r²SCAN predicts that GaP2S3Sc6 (C2/m, monoclinic) has a theoretical energy gap of 0.00 eV.